{"formula": "a-HfO2 (6.7 OH/nm²)", "case": "reaction O-H* + HfCl4 → O-HfCl3* + HCl at a full inhibitor layer of butyl(dimethylamino)dimethylsilane (bound by SiMe2(nBu)(NMe2) + H* → SiC6H15* + C2H7N; 2.5 per nm²), less one molecule per cell,, 1.19 nm² cell", "xc": "HSE06-D3(BJ)//r2SCAN+rVV10", "remark": "not checked against measurements; one patch of a glass that a learned potential made", "ETS − E(separated reactants) [eV]": -0.66, "activation energy from the adsorbed state [eV]": 1.08, "ΔETS = ETS(with inhibitor) − ETS(without inhibitor), best site on each surface [eV]": 1.10, "ΔE_rxn (separated reactants → adsorbed products) [eV]": -0.81, "ΔEr for non-interacting reactants going to non-interacting products [eV]": -0.66}
{"formula": "Si(100)-(2×1), with one OH and one H on each dimer, and every OH on the same side of the row", "case": "reaction O-H* + MoCl5 → O-MoCl4* + HCl, 1.18 nm² cell", "xc": "HSE06-D3(BJ)//r2SCAN+rVV10 with a ωB97M-V cluster correction", "remark": "r2SCAN+rVV10 missed its lab check on barriers; other bonds change too", "ETS − E(separated reactants) [eV]": -1.09}
{"formula": "hydroxylated wurtzite ZnO(0001), with 5.6 bridging OH per nm²", "case": "reaction O-[C3H9Si]* + Ru(EtCp)2 → O-Ru(EtCp)* + [C3H9Si]EtCp (Ru(EtCp)2 = bis(ethylcyclopentadienyl)ruthenium) at a full inhibitor layer of (dimethylamino)trimethylsilane (bound by SiMe3(NMe2) + H* → SiC3H9* + C2H7N; 2.8 per nm²), 1.44 nm² cell", "xc": "rev-vdW-DF2//r2SCAN+rVV10", "remark": "not checked against measurements; from a constrained structure, not a true saddle; the polar slab has an unscreened field", "ETS − E(separated reactants) [eV]": 5.55, "activation energy from the adsorbed state [eV]": 6.00}
{"formula": "pristine Ru(0001)", "case": "reaction HfCp2Me2 → C12H15Hf* + H* (by C-H scission; HfCp2Me2 = bis(cyclopentadienyl)dimethylhafnium) at a full inhibitor layer of trimethoxy(propyl)silane (bound by Si(nPr)(OMe)3 → SiC6H15O3* + ½ H2; 1.9 per nm²), less one molecule per cell,, 1.57 nm² cell", "xc": "optB88-vdW//r2SCAN+rVV10", "remark": "not checked against measurements", "ETS − E(separated reactants) [eV]": -0.95, "activation energy from the adsorbed state [eV]": 0.43, "ΔETS = ETS(with inhibitor) − ETS(without inhibitor), best site on each surface [eV]": 0.02, "ΔE_rxn (separated reactants → adsorbed products) [eV]": -1.75}
{"formula": "pristine Cu(111)", "case": "reaction Hf(NMe2)4 → Hf(NMe2)3* + NMe2* (Hf(NMe2)4 = tetrakis(dimethylamido)hafnium) at a full inhibitor layer of butyltrihydroxysilane (bound by Si(nBu)(OH)3 → SiC4H11O3* + ½ H2; 5.4 per nm²), less one molecule per cell,, 1.48 nm² cell", "xc": "optB88-vdW//r2SCAN+rVV10", "remark": "not checked against measurements; a surface atom is drawn up, over an unknown barrier; from a constrained structure, not a true saddle; the inhibitors move aside, over an unknown barrier; the reference layer relaxed to a lower form", "ETS − E(separated reactants) [eV]": 2.81, "activation energy from the adsorbed state [eV]": 3.62}
{"formula": "amorphous MoO3 with 4.1 OH per nm² (a model of molybdenum's native oxide)", "case": "reaction O-H* + Ru(tmm)(CO)3 → O-Ru(CO)3(tmm·H)* (Ru(tmm)(CO)3 = tricarbonyl(trimethylenemethane)ruthenium) at a full inhibitor layer of aniline (bound by aniline + OH* → C6H6N* + H2O; 2.7 per nm²), 1.46 nm² cell", "xc": "optB88-vdW//r2SCAN+rVV10", "remark": "not checked against measurements; a surface atom is drawn up, over an unknown barrier; from a constrained structure, not a true saddle; one patch of a glass that a learned potential made", "ETS − E(separated reactants) [eV]": 0.36, "activation energy from the adsorbed state [eV]": 1.39, "ΔETS = ETS(with inhibitor) − ETS(without inhibitor), best site on each surface [eV]": 0.36}
{"formula": "dried amorphous SiO2, with strained, exposed Si and 1.4 free OH per nm²", "case": "reaction Ru(EtCp)2 → RuC14H17* + H* (Ru(EtCp)2 = bis(ethylcyclopentadienyl)ruthenium) at a full inhibitor layer of aniline (bound by aniline → C6H6N* + H*; 1.4 per nm²), 1.45 nm² cell", "xc": "r2SCAN+rVV10", "remark": "not checked against measurements; one patch of a glass that a learned potential made; the slab has a lower form", "ETS − E(separated reactants) [eV]": 1.43, "activation energy from the adsorbed state [eV]": 2.40, "ΔE_rxn (separated reactants → adsorbed products) [eV]": 0.38}
{"formula": "wurtzite CoO(0001) with 5.7 bridging OH per nm² (a model of cobalt's native oxide)", "case": "reaction O-H* + Ru(EtCp)2 → O-Ru(EtCp)* + EtCpH (Ru(EtCp)2 = bis(ethylcyclopentadienyl)ruthenium) at a full inhibitor layer of 3-hexyne (bound by hexyne + H* → C6H11*; 2.8 per nm²), less one molecule per cell,, 1.40 nm² cell", "xc": "HSE06-D3(BJ)//r2SCAN+rVV10", "remark": "not checked against measurements", "ETS − E(separated reactants) [eV]": 2.37, "activation energy from the adsorbed state [eV]": 3.29, "ΔETS = ETS(with inhibitor) − ETS(without inhibitor), best site on each surface [eV]": 1.19, "ΔE_rxn (separated reactants → adsorbed products) [eV]": 1.44, "ΔEr for non-interacting reactants going to non-interacting products [eV]": 1.86}